Calculations on H$_{\mathrm{i}}^{0}$ in Ag$_2$SnSb (No. 11) (32-atom cell, from the pure elements) with r2SCAN-L (remark: doubtful: it includes the strain energy of another functional's geometry) yield a formation energy of 0.7 eV. With DFT (PBEsol), we obtain for V$_{\mathrm{In}}^{0}$ (site 2 of 2) in ordered In$_{0.6}$Al$_{0.4}$As (No. 12) (30-atom cell, from the pure elements) a formation energy of 1.4 eV. With HSE06 hybrid DFT, we obtain for a neutral S vacancy (site 6 of 6) in HgZnS2 (Pm) (24-atom cell, from the pure elements) (remark: doubtful: it includes the strain energy of another functional's geometry) a formation energy of 2.0 eV. With MACE-MPA-0 (machine-learned potential), we obtain for Ba$_{\mathrm{i}}^{0}$ in Ba$_8$Bi$_5$Se (No. 82) (28-atom cell, from the pure elements) a formation energy of 0.5 eV. With TM, we obtain for Ru$_{\mathrm{La}}^{0}$ in La$_2$RuPd (No. 225) (32-atom cell, from the pure elements) (remark: doubtful: it includes the strain energy of another functional's geometry) a formation energy of 2.6 eV. With PET-OMat-S (machine-learned potential), we obtain for V$_{\mathrm{Sn}}^{0}$ in PbSn$_2$SSe$_2$ (No. 139) (30-atom cell, from the pure elements) a formation energy of 0.7 eV. Calculations on V$_{\mathrm{Ge}}^{0}$ in SrCoGe$_2$ (No. 166) (32-atom cell, from the pure elements) with DFT (PBEsol) yield a formation energy of 1.8 eV. Calculations on V$_{\mathrm{W}}^{0}$ (next to 6 Ta and 2 Ti) in TiTa$_5$W$_6$ (No. 12) (24-atom cell, from the pure elements) with r2SCAN meta-GGA yield a formation energy of 3.2 eV. Calculations on V$_{\mathrm{Bi}}^{0}$ in MgZr$_6$Bi$_2$ (No. 157) (27-atom cell, from the pure elements) with DFT-LDA (remark: doubtful: it includes the strain energy of another functional's geometry) yield a formation energy of 3.9 eV. Calculations on S$_{\mathrm{i}}^{0}$ in CeCuOS (No. 129) (32-atom cell, from the pure elements) with DFT (PBEsol) yield a formation energy of 1.3 eV. With DFT (PBEsol), we obtain for a neutral Sn-on-Bi antisite (site 1 of 2) in In12SnBi3 (P4/mmm) (32-atom cell, from the pure elements) a formation energy of 0.0 eV. Calculations on He$_{\mathrm{i}}^{0}$ in Cu$_2$HfAs$_2$ (No. 164) (30-atom cell, from the pure elements) with PET-OMAD-S (machine-learned potential) yield a formation energy of 1.1 eV. Calculations on V$_{\mathrm{Ni}}^{0}$ in UNi$_2$P$_2$ (No. 139) (25-atom cell, from the pure elements) with DFT-LDA yield a formation energy of 0.9 eV. Calculations on V$_{\mathrm{Si}}^{0}$ in Hf$_2$AlSi$_2$ (No. 71) (30-atom cell, from the pure elements) with HSE06 hybrid DFT (remark: doubtful: it includes the strain energy of another functional's geometry) yield a formation energy of 1.3 eV. With r2SCAN+D3(BJ), we obtain for V$_{\mathrm{Cs}}^{0}$ in CsGaSe$_2$ (No. 15) (32-atom cell, from the pure elements) a formation energy of 4.2 eV. With DFT-LDA, we obtain for a neutral Ta-on-Mo antisite (site 1 of 4) in TaMo4CN4 (P3m1) (40-atom cell, from the pure elements) (remark: doubtful: it includes the strain energy of another functional's geometry) a formation energy of -1.9 eV. Calculations on V$_{\mathrm{Ta}}^{0}$ (site 3 of 3) in Zr$_3$Ta$_5$C$_8$ (No. 12) (48-atom cell, from the pure elements) with DFT (PBEsol) yield a formation energy of 7.7 eV. Calculations on Cu$_{\mathrm{Se}}^{0}$ in KCuSe (No. 194) (24-atom cell, from the pure elements) with r2SCAN meta-GGA (remark: doubtful) yield a formation energy of 4.6 eV. With HSE06 hybrid DFT, we obtain for V$_{\mathrm{Ta}}^{0}$ (next to 8 Ru, 4 Ta and 2 Ti) in Ti$_3$Ta$_2$NbRu$_6$ (No. 99) (24-atom cell, from the pure elements) (remark: doubtful: it includes the strain energy of another functional's geometry) a formation energy of 1.2 eV. Calculations on a neutral Ti vacancy (14-fold site) in Ti7Al6 (R-3m) (52-atom cell, Ti-rich) with PET-MAD-S 1.6 (machine-learned potential) yield a formation energy of 2.4 eV. Calculations on a neutral Hf-on-Pd antisite in HfPdSi (Pnma) (24-atom cell, from the pure elements) with PET-MAD-S 1.6 (machine-learned potential) yield a formation energy of 1.7 eV. Calculations on the neutral point defect Zn_i in triclinic B3 K1 O6 Zn1 (#2) (44-atom supercell, elemental reference states) with HSE06 hybrid DFT yield a formation energy of 2.5 eV. With HSE06 hybrid DFT, we obtain for a neutral Hg vacancy (site 4 of 4) in Mg2CdHg4Te7 (R3m) (42-atom cell, from the pure elements) (remark: doubtful: it includes the strain energy of another functional's geometry) a formation energy of 2.8 eV. With DFT (PBEsol), we obtain for V$_{\mathrm{Ag}}^{0}$ in Au$_7$Ag$_2$ (No. 162) (27-atom cell, Au-rich) a formation energy of 0.7 eV. With vdW-DF-C09, we obtain for V$_{\mathrm{Cu}}^{0}$ (9-fold site) in Cu$_2$HfSe$_3$ (No. 11) (24-atom cell, from the pure elements) (remark: doubtful: it includes the strain energy of another functional's geometry) a formation energy of 0.0 eV. With r2SCAN+rVV10, we obtain for Cu$_{\mathrm{i}}^{0}$ in Li$_2$ScMnS$_4$ (No. 10) (32-atom cell, from the pure elements) (remark: doubtful: it includes the strain energy of another functional's geometry) a formation energy of 0.0 eV. Calculations on V$_{\mathrm{In}}^{0}$ in InCuGa$_2$O$_4$ (No. 12) (32-atom cell, from the pure elements) with PET-OMAD-S (machine-learned potential) yield a formation energy of 0.5 eV. Calculations on S$_{\mathrm{i}}^{0}$ in Na$_5$InS$_4$ (No. 11) (40-atom cell, from the pure elements) with r2SCAN meta-GGA yield a formation energy of 0.6 eV. With rVV10, we obtain for V$_{\mathrm{Cu}}^{0}$ (11-fold site) in Cu$_2$Te (No. 12) (24-atom cell, Te-rich) a formation energy of 0.1 eV. Calculations on a neutral Ba vacancy in Ba2SrPt7B2 (C2/m) (36-atom cell, from the pure elements) with DFT (PBEsol) yield a formation energy of 2.3 eV. With WC, we obtain for V$_{\mathrm{Au}}^{0}$ in MgAuF$_5$ (No. 2) (28-atom cell, from the pure elements) (remark: doubtful: it includes the strain energy of another functional's geometry) a formation energy of 5.6 eV. With r2SCAN+rVV10, we obtain for a neutral O interstitial in CaPd4Au8 (C2/m) (26-atom cell, from the pure elements) a formation energy of -0.6 eV.